Pb$_7$Se$_6$Te in C2/m; PET-OMat-S (machine-learned potential) (remark: without LO-TO splitting); top zone-centre optical mode 135 cm^-1
InBiN$_2$ in R$\bar{3}$m; PBE (remark: without LO-TO splitting); top zone-centre optical mode 437 cm^-1
Ga4HfGeSi2O14 in Cm; MACE-MPA-0 (machine-learned potential) (remark: without LO-TO splitting); top zone-centre optical mode 1030 cm^-1
TiGe3Si2N8 in Pm; PET-MAD-S 1.6 (machine-learned potential) (remark: without LO-TO splitting); top zone-centre optical mode 981 cm^-1
Sn3Si3C4Ge2 in Cm; PET-OMAD-S (machine-learned potential) (remark: without LO-TO splitting); top zone-centre optical mode 758 cm^-1
ordered PdSi$_{0.25}$Ge$_{0.75}$ in Pm; PET-OMat-S (machine-learned potential) (remark: without LO-TO splitting); top zone-centre optical mode 322 cm^-1
BiMg$_2$ in I4/mmm; LDA (remark: without LO-TO splitting); top zone-centre optical mode 216 cm^-1
Sn$_2$Si$_6$CGe$_7$ in P3m1; GFN1-xTB (tight binding) (remark: without LO-TO splitting); top zone-centre optical mode 685 cm^-1